WTiS2Se2 (P-6m2) was studied in r²SCAN+D3(BJ), where its ρ equals 6.335 g/cm3, its ⟨dNN⟩ equals 2.476 angstrom, its cell length a equals 3.300 angstrom, its lattice parameter c equals 12.61 angstrom and its average Ti-site bond length (6 nearest neighbors) equals 2.517 angstrom.
Within DFT (r2SCAN), Fe₆ZnGe (P4/mmm) is found to have a ρ of 8.172 g/cm3, a ⟨dNN⟩ of 2.567 angstrom, a cell length a of 3.641 angstrom, a lattice parameter c of 7.252 angstrom and an average Zn-site bond length (12 nearest neighbors) of 2.568 angstrom.
Pb₃CdTe₂S₂ (Pmmm) was studied in DFT (r2SCAN), where its ρ equals 7.398 g/cm3, its ⟨dNN⟩ equals 3.031 angstrom, its cell length a equals 4.391 angstrom, its cell length b equals 6.107 angstrom, its lattice parameter c equals 8.816 angstrom and its mean S–neighbor distance (6 nearest neighbors) equals 3.095 angstrom.
Within DFT (r2SCAN), YWB₄ (P6/mmm) is found to have a ρ of 8.715 g/cm3, a ⟨dNN⟩ of 2.047 angstrom, a cell length a of 3.120 angstrom, a lattice parameter c of 7.143 angstrom and an average W-site bond length (12 nearest neighbors) of 2.413 angstrom.
Within DFT (r2SCAN), CdPbTe₂ (R3m) is found to have a ρ of 5.865 g/cm3, a ⟨dNN⟩ of 2.935 angstrom, a cell length a of 4.644 angstrom, a lattice parameter c of 52.29 angstrom and an average Pb-site bond length (4 nearest neighbors) of 3.163 angstrom.
Within DFT (r2SCAN), MgSc₂CSn (P4/mmm) is found to have a ρ of 4.499 g/cm3, a ⟨dNN⟩ of 2.415 angstrom, a cell length a of 4.546 angstrom, a lattice parameter c of 4.374 angstrom and an average Sn-site bond length (12 nearest neighbors) of 3.174 angstrom.
Within DFT (r2SCAN), CdSiF₆ (R-3) is found to have a ρ of 4.298 g/cm3, a ⟨dNN⟩ of 1.761 angstrom, a cell length a of 4.999 angstrom, a lattice parameter c of 13.63 angstrom and an average Cd-site bond length (6 nearest neighbors) of 2.235 angstrom.
Within DFT (r2SCAN), Co₂NiPt₃Cu₆ (C2/m) is found to have a ρ of 12.52 g/cm3, a ⟨dNN⟩ of 2.537 angstrom, a cell length a of 4.562 angstrom, a cell length b of 7.905 angstrom, a lattice parameter c of 8.545 angstrom and an angle β between the conventional lattice vectors a and c of 100.4 °.
Cu₂Al₂SO₃ (Pm) was studied in DFT (r2SCAN), where its ρ equals 4.826 g/cm3, its ⟨dNN⟩ equals 1.946 angstrom, its cell length a equals 5.117 angstrom, its cell length b equals 3.032 angstrom, its lattice parameter c equals 6.154 angstrom and its angle β between the conventional lattice vectors a and c equals 109.8 °.
ordered ScZr₀.₇₅Ti₀.₂₅In (C2/m) was studied in DFT (r2SCAN), where its ρ equals 5.948 g/cm3, its ⟨dNN⟩ equals 2.953 angstrom, its cell length a equals 15.07 angstrom, its cell length b equals 5.012 angstrom, its lattice parameter c equals 8.691 angstrom and its angle β between the conventional lattice vectors a and c equals 125.2 °.
CuAu-I ordered In₀.₅Ga₀.₅As (P-4m2) was studied in DFT (r2SCAN), where its ρ equals 5.436 g/cm3, its ⟨dNN⟩ equals 2.518 angstrom, its cell length a equals 4.155 angstrom, its lattice parameter c equals 5.918 angstrom and its shortest interatomic distance involving Ga equals 2.484 angstrom.
Sc₃MnIn₂ (P4/mmm) was studied in DFT-PBEsol, where its ρ equals 5.972 g/cm3, its ⟨dNN⟩ equals 2.891 angstrom, its cell length a equals 3.275 angstrom, its lattice parameter c equals 10.87 angstrom and its average Mn-site bond length (8 nearest neighbors) equals 2.729 angstrom.
Within rVV10, NbV₂S₆ (R-3) is found to have a ρ of 3.846 g/cm3, a ⟨dNN⟩ of 2.408 angstrom, a cell length a of 5.757 angstrom, a lattice parameter c of 17.47 angstrom and an average Nb-site bond length (6 nearest neighbors) of 2.471 angstrom.
MoB₂ (I4₁/amd) was studied in DFT (r2SCAN), where its ρ equals 7.506 g/cm3, its ⟨dNN⟩ equals 1.976 angstrom, its cell length a equals 3.104 angstrom, its lattice parameter c equals 10.80 angstrom and its average Mo-site bond length (12 nearest neighbors) equals 2.374 angstrom. In experiments on MoB2 (hexagonal, P6/mmm), the density is 7.8 g/cm³.
ordered BaTe₀.₂₅S₀.₇₅ (Pm-3m) was studied in DFT (r2SCAN), where its ρ equals 4.442 g/cm3, its ⟨dNN⟩ equals 3.306 angstrom, its cell length a equals 6.611 angstrom, its mean Te–neighbor distance (6 nearest neighbors) equals 3.306 angstrom and its mean S–neighbor distance (6 nearest neighbors) equals 3.306 angstrom.
LiTaO₃ (C2/m) was studied in DFT (r2SCAN), where its ρ equals 6.538 g/cm3, its ⟨dNN⟩ equals 1.896 angstrom, its cell length a equals 9.320 angstrom, its lattice parameter c equals 6.159 angstrom and its average Li-site bond length (2 nearest neighbors) equals 1.936 angstrom. In the lab, LiTaO3 (trigonal, R3c) shows a density of 7.45 g/cm³ (single crystal, 298 K).
Within DFT (r2SCAN), NaLi₂TaSSe₃ (Cm) is found to have a ρ of 2.959 g/cm3, a ⟨dNN⟩ of 2.443 angstrom, a cell length a of 8.960 angstrom, a cell length b of 8.687 angstrom, a lattice parameter c of 7.025 angstrom and an angle β between the conventional lattice vectors a and c of 92.28 °.
Within DFT (r2SCAN), BaCaLa₂Cu (P4/mmm) is found to have a ρ of 4.342 g/cm3, a ⟨dNN⟩ of 3.153 angstrom, a cell length a of 5.814 angstrom, a lattice parameter c of 5.870 angstrom and an average Cu-site bond length (6 nearest neighbors) of 2.916 angstrom.
Within DFT (r2SCAN), Ti₂Sn₃C₅ (R3m) is found to have a ρ of 5.759 g/cm3, a ⟨dNN⟩ of 2.093 angstrom, a cell length a of 3.526 angstrom, a lattice parameter c of 41.13 angstrom and an average Sn-site bond length (4 nearest neighbors) of 2.176 angstrom.
Within DFT (r2SCAN), CrCu3TeSe3 (R3m) is found to have a ρ of 5.500 g/cm3, a ⟨dNN⟩ of 2.387 angstrom, a cell length a of 8.111 angstrom, a lattice parameter c of 9.651 angstrom, a mean Se–neighbor distance (4 nearest neighbors) of 2.385 angstrom and a mean Te–neighbor distance (4 nearest neighbors) of 2.559 angstrom.
InSbS3 (Cmc21) was studied in r²SCAN+D3(BJ), where its ρ equals 4.662 g/cm3, its ⟨dNN⟩ equals 2.583 angstrom, its cell length a equals 3.783 angstrom, its cell length b equals 19.02 angstrom, its lattice parameter c equals 6.590 angstrom and its first-shell ⟨d⟩ at the S site equals 2.728 angstrom.
BeHg3Te4 (P3m1) was studied in DFT (r2SCAN), where its ρ equals 7.224 g/cm3, its ⟨dNN⟩ equals 2.693 angstrom, its cell length a equals 4.467 angstrom, its lattice parameter c equals 14.91 angstrom and its average Hg-site bond length (4 nearest neighbors) equals 2.812 angstrom.
Cu₂CdSiSSe₃ (Cm) was studied in hybrid DFT (HSE06), where its ρ equals 5.096 g/cm3, its ⟨dNN⟩ equals 2.298 angstrom, its cell length a equals 8.011 angstrom, its cell length b equals 8.051 angstrom, its lattice parameter c equals 6.707 angstrom and its angle β between the conventional lattice vectors a and c equals 126.1 °.
Mg2GeO4 (Fd-3m) (+2.4% uniaxial strain along [001]) was studied in DFT (r2SCAN), where its ρ equals 4.348 g/cm3, its ⟨dNN⟩ equals 1.865 angstrom, its smallest first-neighbour distance of magnesium equals 2.053 angstrom, its longest Mg–X distance (X = first-shell neighbor) equals 2.100 angstrom and its mean strain normal to the load axis equals -0.645 %. As measured, unstrained Mg2GeO4 (spinel, Fd-3m) has a density of 4.389 g/cm³ (single crystal, 298 K).